Computed values

ordered Sr₀.₅Ca₁.₅Rh₃Zn (R3m, rhombohedral) was studied in r²SCAN, where its energy of formation equals -0.5 eV per atom.